DFT results

With HSE06@PBE, we obtain for SnGeC2 in Cm (+1% biaxial strain in the (001) plane) a calculated band gap of 2.66 eV. With HSE06@PBE, we obtain for SnSiO4 in Cmmm (+1% uniaxial strain along [001], other dimensions held) a calculated smallest direct gap of 3.526 eV.